Simulation summary

CoNiPt$_{2}$ in Cmmm, biaxially strained by +2% in the (010) plane; PBE; volume: 14 Å3/atom
Hf3NbO8 in I-42m; SevenNet-l3i5 (machine-learned potential); volume: 11 Å3/atom
BaSrHf2O6 in P4/mmm, P4/mmm order with 33% unlike pairs; PBE; volume: 15 Å3/atom
GaAlPSb in P3m1, +3% biaxial strain in the (0001) plane; r2SCAN+rVV10; volume: 26 Å3/atom
Al2SbAs in P-4m2, P222 order; PET-OMAD-S+D3(BJ) (machine-learned potential); volume: 25 Å3/atom
HfO$_{4}$V in Pmc2$_{1}$; LDA; volume: 17 Å3/atom
ordered MoS$_{0.25}$Te$_{1.75}$ in Cm; rev-vdW-DF2; volume: 24 Å3/atom
Ni$_{2}$PdRuSi$_{4}$ in Pm; SevenNet-0 (machine-learned potential); volume: 13 Å3/atom